Simulation summary

An ordered monolayer of the alcohol C12H26O (R-OH → RO* + H*, R = dodecyl, H* on a surface anion) on clean AlN(10-10) surface (1-molecule cell, 3.24 molecules/nm²) was studied in r²SCAN+rVV10 on rev-vdW-DF2 geometries (remark: this kind of calculation missed its lab check; such changes were mostly too negative), where its change in work function on coating (the step in the vacuum level, with no band bending) equals 0.03 eV.